{"compound": "CaPdO3", "space_group": "Cmcm", "method": "MS2", "CBM effective mass [m₀]": 1.06}
{"compound": "Cu8Li3Zn3", "space_group": "C2/m", "method": "HSE06", "remark": "doubtful: it includes the strain energy of another functional's geometry", "mixing energy relative to Cu4Zn3 and Cu4Li3 in the Immm structure [meV/atom]": -39.83}
{"compound": "Cu2SnS2Se", "space_group": "Cmc21", "method": "r²SCAN", "E_f [eV atom⁻¹]": -0.40}
{"compound": "monoclinic ordered LaTa0.5Nb0.5O4", "space_group": "P2", "system": "lutetium replacing lanthanum (LuLa) (site 1 of 2), 1/4 substitution", "method": "HSE06", "theoretical largest spacing between adjacent energy levels near the Fermi level [eV]": 5.085, "theoretical E_LUMO − E_HOMO [eV]": 5.085}
{"compound": "tetragonal BaMgAgGe2", "space_group": "I-4m2", "system": "indium replacing germanium (InGe), 1/18 substitution", "method": "HSE06", "substitutional energy [eV]": 0.34}
{"compound": "monoclinic HfTi5C3", "space_group": "C2/m", "system": "neutral hafnium-site vacancy (VHf), supercell size: 36 atoms, reference: pure elements", "method": "r²SCAN", "E_form [eV]": 4.90}
{"compound": "Sn2Se3Te", "space_group": "Pm", "system": "Ge substituting for Sn (next to 5 Se and 1 Te), 1 in 8", "method": "r²SCAN+rVV10", "substitutional energy [eV]": 0.99}
{"compound": "tetragonal TiCu8", "space_group": "I4/mmm", "system": "(100)-oriented surface, 7.7 Å slab", "method": "PBEsol+DMFT", "theoretical E_g [eV]": 0.00}
{"compound": "orthorhombic Ta2TiCr3P3", "space_group": "Amm2", "method": "LDA (VWN)", "theoretical E_g [eV]": 0.00}
{"compound": "AlB2-type hafnium diboride", "space_group": "P6/mmm", "system": "chromium replacing hafnium (CrHf), 1/8 substitution", "method": "r²SCAN", "lattice constant a [Å]": 3.119, "length of lattice vector c [Å]": 3.449, "mean dopant-site bond length (CN = 12) [Å]": 2.474, "per-atom volume change ΔV/V_0 [%]": -1.755}
{"compound": "Sc4Ga2Ge3O15", "space_group": "Cc", "method": "PBEsol", "G_VRH [GPa]": 61.62, "Young's modulus (Voigt–Reuss–Hill average) [GPa]": 162.7, "Γ-point frequency of the computational cell's topmost phonon branch [cm^-1]": 835.6, "mixing energy relative to Sc2GeO5 and Ga2GeO5 in the C2/c structure [meV/atom]": 15.20, "Voigt-Reuss-Hill Poisson ratio ν_VRH": 0.320, "longitudinal wave velocity of the polycrystalline aggregate [km s⁻¹]": 7.240}
{"compound": "trigonal SrAl2Ge2O8", "space_group": "P-3", "system": "(11-20)-oriented surface, 8.0 Å slab", "method": "HSE06", "theoretical E_g [eV]": 3.37}
{"compound": "monoclinic Nb5VCr2", "space_group": "C2", "method": "HSE06", "N(E) within ~0.4 eV of E_F [states/eV per atom]": 0.679, "mixing energy relative to V3Cr and Nb3Cr in the Immm structure [meV/atom]": 21.67}
{"compound": "monoclinic ordered InP0.5As0.5", "space_group": "Cm", "system": "iron replacing indium (FeIn) (site 1 of 8), 1/16 substitution", "method": "r²SCAN", "net spin magnetisation per cell [Bohr magnetons]": 5, "largest atomic spin magnetic moment [Bohr magnetons]": 3.603}
{"compound": "MgZr3N", "space_group": "Pmmm", "system": "neutral Zr-on-Mg antisite, 30-atom cell, from the pure elements", "method": "PBEsol", "E_form [eV]": 0.43}
{"compound": "tetragonal Mn4Co5Ni", "space_group": "P4/mmm", "system": "neutral nickel-site vacancy (VNi), periodic cell with 40 atoms", "method": "r²SCAN", "mean radial displacement of the defect's first coordination shell (positive outward) [Å]": -0.017, "maximum atomic displacement in the host lattice [Å]": 0.062}
{"compound": "rhombohedral Y2Ir3Ga", "space_group": "R-3m", "method": "mBEEF", "N(E) within ~0.4 eV of E_F [states/eV per atom]": 0.620}
{"compound": "WSSe", "space_group": "Pnnm", "system": "neutral Se-on-W antisite, 24-atom cell, from the pure elements", "method": "rev-vdW-DF2", "E_form [eV]": 5.47}
{"compound": "orthorhombic La3Ni2Ge2", "space_group": "Immm", "system": "(010)-oriented surface, 8.6 Å slab", "method": "PBEsol", "γ_surf [J m-2]": 1.17}
{"compound": "Ta2Nb2V3C7", "space_group": "R-3m", "system": "Pb substituting for V (site 2 of 2), 11.1% Pb", "method": "r²SCAN", "N(E) within ~0.4 eV of E_F [states/eV per atom]": 0.432}
{"compound": "tetragonal Ag2CuPSe4", "space_group": "I-4", "system": "arsenic replacing phosphorus (AsP), 1/5 substitution", "method": "optB88-vdW", "remark": "doubtful: it includes the strain energy of another functional's geometry", "substitutional energy [eV]": 0.26}
{"compound": "tetragonal Sc2Pt3CuSi4", "space_group": "P-4m2", "system": "neutral platinum-site vacancy (VPt) (12-fold site), periodic cell with 40 atoms", "method": "rev-vdW-DF2", "N(E) within ~0.4 eV of E_F [states/eV per atom]": 0.442}
{"compound": "GeTe", "space_group": "R-3m", "system": "sheet, 2 layers", "method": "r²SCAN+SOC", "electron affinity [eV]": 3.91, "lab value": "GeTe (R3m): electron affinity 4.2 eV (2e+20 carriers per cm³, from Al-Al2O3-GeTe junction, tunnelling)"}
{"compound": "rhombohedral Ti3AlC", "space_group": "R-3m", "system": "bismuth replacing titanium (BiTi), 1/21 substitution", "method": "PBEsol", "substitutional energy [eV]": 4.98}